{"formula": "α-quartz SiO2", "sg": "P3_221, No. 154", "case": "Ge_Si-Zr_Si associate, charge -1, spin 1/2, about C1 symmetry, nucleus: Zr with 5 O at 1.92 to 2.57 Å, part of the defect, 3.15 Å from the atom with the most spin", "xc": "DD-PBE0 on HSE06 geometries", "remark": "a lower, rearranged state exists; the isotropic part lacks core polarization", "⁹¹Zr anisotropic hyperfine coupling constant b (A∥ = a + 2b) [MHz]": -0.27}
{"formula": "HfZrO4", "sg": "Pc", "case": "Al on Hf's site next to W on Hf's site, polar orthorhombic phase, Hf and Zr in alternate (001) planes, charge -2, spin 3/2, about C1 symmetry, nucleus: W with 6 O at 2.07 to 2.17 Å, part of the defect and with the most spin", "xc": "PBEsol on HSE06 geometries", "remark": "transition-metal guests' couplings missed their lab check; the orbital term is left out, and may be large; the isotropic part lacks core polarization", "¹⁸³W anisotropic HFCC (A∥ − A_iso)/2 [MHz]": 2.69}
{"formula": "adsorbate-free c(4×4)β AlAs(001)", "case": "neutral Ga atom on Al's site, 1.28 nm² slab cell", "xc": "RPBE//r²SCAN+rVV10", "remark": "r2SCAN+rVV10 missed its lab check", "segregation energy from the ninth to the third atomic layer (negative if favourable) [eV]": -0.07, "subsurface segregation energy from the ninth to the fifth atomic plane (negative if favourable) [eV]": -0.01, "segregation energy, atomic layer 9 → atomic layer 7 (negative values favor segregation) [eV]": 0.00}
{"formula": "monoclinic ZrO2", "case": "La_Zr-Nb_Zr associate, charge -1, spin 1/2, about C1 symmetry, nucleus: O with 1 Zr at 2.02 Å, 1 Nb at 2.03 Å and 1 La at 2.41 Å, 2.03 Å from the atom with the most spin", "xc": "DD-PBE0 on HSE06 geometries", "isotropic ¹⁷O hyperfine constant A_iso [MHz]": 3.70, "¹⁷O dipolar hyperfine coupling T (A∥ = a_iso + 2T) [MHz]": -4.07, "¹⁷O quadrupole coupling constant [MHz]": -1.94, "site spin magnetisation (Voronoi-cell integration) [electrons]": 0.036}